First-principles data

| crystal | case | method | result |
|---|---|---|---|
| gas-phase abstraction Ir(EtCp)(cod) + OH → Ir(cyclo[C(CHCH3)CHCHCHCH])(cod) + H2O | cod: 1,5-cyclooctadiene | ωB97X-D3(BJ) | C-H distance (reacting bond in the first reactant) 1.10 Å; C-H Mayer bond order (reacting bond in the first reactant) 0.93; Hirshfeld charge on the Ir in the first reactant 0.19 e; Hirshfeld charge on the C at the reaction site in the first reactant -0.07 e |
| post-reaction complex in the gas-phase reaction of Si(OCH3)3(CH2CH2CH3) with Si(O)(OSiH3)3 to give Si(OCH3)3(CH2CH2CH2) and Si(OH)(OSiH3)3 | doublet; second reactant: a molecular model of a non-bridging oxygen, which is an Si-O radical; surface modeled: silica | ωB97X-D3(BJ) | C-H distance (bond that the reaction breaks) 3.31 Å; C-H Mayer bond order (bond that the reaction breaks) 0.00; O-H distance (bond that the reaction forms) 0.98 Å; O-H Mayer bond order (bond that the reaction forms) 0.91 |
| transition structure for the gas-phase conversion of SiCl3(CH2CH2CH3) and Si(O)(OSiH3)3 into SiCl3(CH2CHCH3) and Si(OH)(OSiH3)3 | doublet path; second reactant: a molecular model of a non-bridging oxygen, which is an Si-O radical; surface modeled: silica | ωB97X-D3(BJ) | C-H distance (breaking bond) 1.15 Å; C-H Mayer bond order (breaking bond) 0.77; O-H distance (forming bond) 1.55 Å; O-H Mayer bond order (forming bond) 0.17 |
| the gas-phase abstraction SiH3CH3 + OH → SiH3CH2 + H2O | - | ωB97X-D3(BJ) | C-H distance (reacting bond in the first reactant) 1.10 Å; C-H Mayer bond order (reacting bond in the first reactant) 0.94; Hirshfeld charge on the C in the first reactant -0.23 e |